Computed values

H3O⁺-assisted cleavage of the Si–N bond of Si(NH2)(OH)2-NH2 (a Si3N4 model cluster) by H3PO4 in water, associative mechanism, 3 additional explicit waters, preformed etchant complex at 1 mol/L / LC-ωPBE-D3(BJ)/SMD//B3LYP-D4 (remark: this method missed its lab check; ωB97M-V's Si-N barriers are far below those from measured etch rates) / activation free energy at 25 °C (largest rise from the reactants or any earlier minimum) 37.1 kJ mol⁻¹ / log10 of the per-bond transition state theory rate in s⁻¹ at 25 °C with 1 M preformed etchant complex 6.3
bare a-Al2O3 surface, one impact of a neutral 35 eV Ar atom, target at 0 K, bombarded at normal incidence, line of incidence 0.79 Å from O (0.6 Å below the surface) and 0.88 Å from Al (1.2 Å below), depth zero at the highest host atom, negative on the vacuum side / r²SCAN molecular dynamics (remark: one trajectory, not a mean; a learned potential made the glass) / distance from the projectile to the nearest atom at 1 fs 3.36 Å / distance from the projectile to the nearest atom at 6 fs 2.73 Å / distance from the projectile to the nearest atom at 11 fs 2.14 Å / distance from the projectile to the nearest atom at 16.1 fs 1.69 Å / distance from the projectile to the nearest atom at 23 fs 1.56 Å / distance from the projectile to the nearest atom at 24.3 fs 1.54 Å
Co1 Si1 in P2_13, suspended (110)-oriented film, 0.62 nm in thickness,, N = 12 layers, Si-terminated both sides, cleaved 0.58 Å above the next mixed Co/Si layer, Cl coverage 3.7 nm⁻² (ordered, top face only) / r²SCAN (remark: magnetic here, unlike the bulk, perhaps spuriously) / geometry-optimised interlayer separation (layers 1 and 2 from the top) 0.457 Å / geometry-optimised interlayer separation (layers 2 and 3 from the top) 0.647 Å / geometry-optimised interlayer separation (layers 3 and 4 from the top) 0.240 Å
Hf1 O4 Zr1 in Pc, nearest-neighbor Y_Zr–Ga_Hf pair, polar orthorhombic phase, Hf and Zr in alternate (001) planes, charge -1, spin 1/2, about C1 symmetry, nucleus: Hf with 7 O at 2.03 to 2.28 Å, 4.58 Å from the atom with the most spin / DD-PBE0 on HSE06 geometries (remark: this charge is never the stable one) / Voronoi atomic spin population ρ 0.001 electrons
α-cristobalite SiO2(101) slab with single (Q3) silanols at a coverage of 4.9 nm⁻², C atom (in C8H20HfN2; bonded to 2 H, N and C; C-N 1.47 Å, C-C 1.53 Å; one of 3 alike) of the adsorbed product of the step O-Hf(NEt2)3* + H → O-Hf(NEt2)2* + HNEt2 (earlier: Hf(NEt2)4 binds at O-H and loses NEt2 as HNEt2), areal coverage of 0.61 per square nanometer / HSE06 ΔSCF on r²SCAN+rVV10 geometries (remark: not checked against measurements; the product may have lower forms) / core-level C 1s binding-energy shift (relative to C bonded to 2 H, N and C in gaseous Hf(NEt2)4, a mean over 8 such atoms) -0.20 eV
amorphous indium-zinc oxide (1:1 In:Zn), Zn atom (bonded to 4 O; 2.34 Å from the defect) at interstitial H (charge -1; as a hydroxyl; nearest metals Zn at 2.3 Å, Zn at 2.5 Å, In at 2.8 Å, Zn at 3.3 Å and In at 3.3 Å) / HSE06 on r²SCAN geometries (remark: such values missed their lab check; a learned potential made the glass; it may ionize in a larger cell; metals trap two of the electrons, and in HSE06 such forms are almost never as stable as charge +1) / zinc-67 quadrupolar coupling C_Q 31.6 MHz
polar Pca2₁ HfO2 with cation-site fractions of 6.25% Mg and 6.25% Mo, stress-free, single Hf28Mg2Mo2O64 special quasirandom structure, collective polarization reversal through the nonpolar tetragonal intermediate / r²SCAN (remark: the same calculation in r2SCAN+rVV10 missed its lab check; the tetragonal structure is distorted; real films switch at far lower fields) / intrinsic coercive field for forward switching, from the steepest slope of the energy path 11.5 MV/cm / intrinsic coercive field from max. dE/dP along the path, backward switching 11.9 MV/cm
CH3 on the Si-terminated (111) surface of NiSi2 precovered with 9.5 Cl/nm², periodic surface cell of 1.15 square nanometres / rev-vdW-DF2 (remark: this method missed its lab check on clean surfaces; the surface itself rearranges; the layer rearranges into a higher form than its reference, and a lower one may exist) / adsorption energy (negative values indicate binding) -1.79 eV / adsorption energy penalty vs. the clean surface (positive = weaker binding) 0.91 eV
MoO2Br2 + Si2Cl6 → MoO2(SiCl3)Br + SiBrCl3 (silylation, gas phase) / transition-state theory with Eckart tunneling on ωB97M-V//ωB97X-D3(BJ) (remark: not checked against measurements) / log10 rate constant (cm3 molecule-1 s-1, 100 °C, high-P limit) -48.8 / log10 rate constant (cm3 molecule-1 s-1, 200 °C, high-P limit) -41.9 / log10 rate constant (cm3 molecule-1 s-1, 300 °C, high-P limit) -37.4 / log10 rate constant (cm3 molecule-1 s-1, 400 °C, high-P limit) -34.1
clean Ir(111), Cl atom (in Cl3W; bonded to W) of the adsorbed product of the step WCl4* → WCl3* + Cl* (earlier: WCl5 dissociates at its bond to Cl), areal coverage of 0.98 per square nanometer / PBEsol ΔSCF on r²SCAN+rVV10 geometries (remark: not checked against measurements; the product may have lower forms; a charge-transfer final state, so the main line may lie higher) / Cl 2p3/2 binding energy shift relative to Cl bonded to H in gas-phase HCl (work function of the adsorbate-free surface added) -3.89 eV
Mo3Si in Pm-3n, Ru migration by the vacancy mechanism, on Mo's site, paired with a vacancy of Mo / PBEsol on r²SCAN geometries (remark: the same calculation in r2SCAN missed its lab check; an upper bound) / Ea for diffusion at constant cv 2.56 eV
reduction half-reaction [WOF(OH)2(H2O)2] + H⁺ + e⁻ ⇌ [WF(OH)3(H2O)2] in aqueous solution / r²SCAN-D4/SMD//B3LYP-D4 with 12 explicit outer waters (remark: the method's mean absolute error on like measurements is 0.30 V) / E⁰ vs. standard hydrogen electrode -1.20 V
amorphous HfO2 on an amorphous SiO2 substrate, Hf atom (bonded to 6 O at 2.01 to 2.81 Å; 2.0 Å from the defect's centre; 4.8 Å into the amorphous HfO2 from the other interface) at an O vacancy (charge 0; 5.5 Å into the amorphous HfO2 from the interface) in a stack / PBEsol ΔSCF on HSE06 geometries (remark: atoms' shifts narrowly missed their lab check; one small model of the interface; the frozen core made Hf's shifts 21% too large in test molecules) / ΔBE(Hf 4f) vs. the interior mean of defect-free amorphous HfO2 -0.96 eV / initial-state contribution to the Hf 4f core-level shift relative to the mean line position inside defect-free amorphous HfO2 -0.49 eV / final-state term in ΔEB(Hf 4f), taking the interior mean of the defect-free amorphous HfO2 as zero -0.47 eV
Al atom dissolved interstitially in amorphous Ge2As3Se5, total charge +1, sample mean over the set of cells / r²SCAN+rVV10 on r²SCAN geometries (remark: not checked against measurements; a learned potential made the glass; a saddle is unconfirmed; the guest binds to a flaw of the glass in some cells; a lower path may be missing) / diffusion barrier for 10 Å of travel starting at the global-minimum site 2.62 eV
rhombohedral Sb2Te3 in R-3m, interstitial Fe / r²SCAN+rVV10 with HSE06 band edges (remark: a lower state may be missing; a further charge may be stable; a charge may not be stable; this method missed its lab check) / highest thermodynamically stable charge state 2 e
elementary step AlCl2* → AlCl* + Cl* on the Al/Cu-terminated η2-CuAl(001) surface, with cell axes ordered b < c < a / rev-vdW-DF2 / Al-Cl bond length in the transition state (breaking bond) 3.27 Å / imaginary frequency of the transition state (magnitude, rigid slab) 61 cm^-1 / net charge on the adsorbate at the saddle point (Bader partitioning) -0.96 e / ΔZPE‡ (forward) -0.02 eV
m-HfO2, nearest-neighbor Ti_Hf–Lu_Hf pair, charge 0, spin 1/2, about C1 symmetry, nucleus: Hf with 7 O at 2.04 to 2.23 Å, 2.23 Å from the atom with the most spin / PBEsol on HSE06 geometries / Voronoi atomic spin population ρ -0.009 electrons
(0001) face of beta-Si3N4 bearing 6.0 NH2 and 6.0 NH species per square nanometre, Cl atom (in a molecule with no bond to the surface; bonded to Hf; one of 2 alike) of intact adsorbed HfCp2Cl2, areal coverage of 0.67 per square nanometer / r²SCAN+rVV10 / bond distance R(Cl–Hf) 2.39 Å / z − z(top heavy atom of the adsorbate-free surface) 6.2 Å
amorphous indium-gallium oxide (1:1 In:Ga), O atom (bonded to 1 In and 2 Ga; 3.47 Å from the defect) at interstitial H (charge -1; as a hydroxyl; nearest metals Ga at 2.4 Å, In at 2.5 Å, In at 2.6 Å, Ga at 2.6 Å and Ga at 2.8 Å) / HSE06 on r²SCAN geometries (remark: such values missed their lab check; a learned potential made the glass; it may ionize in a larger cell; metals trap two of the electrons, and in HSE06 such forms are almost never as stable as charge +1; includes a lasting rearrangement of the glass) / nuclear quadrupole coupling constant C_Q of ¹⁷O 5.13 MHz
amorphous gallium-zinc oxide (5:1 Ga:Zn), O atom (bonded to 3 Ga; 3.76 Å from the defect) at interstitial H (charge +1; as a hydroxyl; nearest metals Ga at 2.3 Å, Ga at 2.4 Å, Ga at 2.6 Å, Zn at 2.6 Å and Ga at 3.1 Å) / HSE06 on r²SCAN geometries (remark: such values missed their lab check; a learned potential made the glass) / nuclear quadrupole coupling constant C_Q of ¹⁷O 5.89 MHz
Si2 Ti1 in Cmcm, N at a vacancy trap on the Ti sublattice, N neighbouring 3 Si and 1 Ti, vacancy creation included, N from NH3 precursor giving off H2, Ti removed to its elemental phase / r²SCAN (remark: not checked against measurements) / solution energy without ZPE correction 3.97 eV / heat of solution with zero-point correction 3.57 eV
the aqueous oxidation of the Si-Si bond of Si(OH)3-Si(OH)3 (a cluster model of silicon) by peracetic acid, 3 further explicit waters, etchant at 1 mol/L, multistep oxidation / ωB97M-V/C-PCM//B3LYP-D4 (remark: this method missed its lab check; the change with temperature is unreliable) / common logarithm of the transition-state theory (TST) rate per bond per second in 1 molar etchant at 80 °C -2.4
Ga1 N1, Au_Ga, charge -1, spin 1/2, about C3v symmetry, nucleus: N with 3 Ga at 1.92 Å and 1 Au at 2.15 Å, 2.15 Å from the atom with the most spin / HSE / ¹⁴N principal hyperfine coupling constant (smallest in magnitude) 17.3 MHz / intermediate-magnitude principal value of the ¹⁴N hyperfine tensor 17.3 MHz / principal ¹⁴N hyperfine coupling constant of largest magnitude 65.1 MHz / core-polarization correction to the ¹⁴N Fermi-contact hyperfine coupling -16.1 MHz
amorphous Ga2O3, Ga atom (bonded to 5 O at 1.90 to 1.93 Å), defect-free, quenched sample 7 / r²SCAN (remark: such values missed their lab check; a learned potential made the glass) / C_Q(⁷¹Ga) -15.6 MHz / electric field gradient asymmetry parameter 0.34
gas-phase reaction Hf(MeCp)2(CH3)2 + SiH(NH2)3 → HfH(MeCp)(CH3)2 + Si(NH2)3(cyclo[C(CH3)CHCHCHCH]), second reactant: a molecular model of a hydride on nitride; surface modeled: silicon nitride / transition-state theory with Eckart tunneling on ωB97M-V//ωB97X-D3(BJ) (remark: not checked against measurements; another of the model's groups binds in the highest saddle, which may lie too low) / log10 rate constant (cm3 molecule-1 s-1, 100 °C, high-P limit) -40.4 / log10 rate constant (cm3 molecule-1 s-1, 200 °C, high-P limit) -35.5 / log10 rate constant (cm3 molecule-1 s-1, 300 °C, high-P limit) -32.3 / log10 rate constant (cm3 molecule-1 s-1, 400 °C, high-P limit) -30.0
rhombohedral LaAlO3, In_Al / DD-RSH-CAM / luminescence band width at room temperature for capture of an electron by the defect with charge +1 0.75 eV
intermediate in the aqueous oxidation of the Si-Si bond of SiF3-SiH2BH3⁻ (a cluster model of boron-doped silicon) by H2O2, 3 further explicit waters, etchant at 1 mol/L, multistep oxidation; at this point: adduct / B3LYP-D4/C-PCM / Si–Si(leaving group) distance 2.359 Å / new Si–O bond length 1.873 Å / entering group–reaction centre–leaving group bond angle 95 degrees
single tin adatom at an A-type step, with its square microfacet, on Os(0001) / transition-state theory on RPBE with r²SCAN+rVV10's prefactor (remark: the same calculation in r2SCAN+rVV10 missed its lab check on barriers) / per-path rate constant for adatom hopping on the terrace at 25 °C 3.5e+10 s⁻¹
diffusion of the pair of substitutional S and a vacancy on Al sites in bulk CsCl-type RuAl / RPBE (remark: not checked against measurements; the defect's lowest form includes an antisite, and might come apart; not relaxed in its magnetic state) / Em 2.96 eV
P atom dissolved interstitially in amorphous WSi2, optimized from starting points in the largest free-volume pockets, avg. over sites / r²SCAN (remark: not checked against measurements; a learned potential made the glass) / E_sol (ref. bulk P) 0.32 eV
H scission step SiH2OC(CH3)(CHC(CH3)(O))* → SiHOC(CH3)(CHC(CH3)(O))* + H* on the (100) facet of Rh / rev-vdW-DF2 / Si-H bond length in the transition state (breaking bond) 1.90 Å / imaginary frequency of the transition state (magnitude, rigid slab) 165 cm^-1 / net charge on the adsorbate at the saddle point (Bader partitioning) 0.11 e / ΔZPE‡ (forward) -0.10 eV
Mg1 O1, nearest-neighbor B_Mg–B_Mg pair, charge +2, Ci symmetry, local vibrational mode: the 8th highest of 8, shared by the defect's B and B / r²SCAN (remark: its lab check passed, but had no case like this) / harmonic frequency shift Δω of the defect with a ¹⁰B–¹⁰B pair relative to ¹¹B–¹¹B 21.6 cm^-1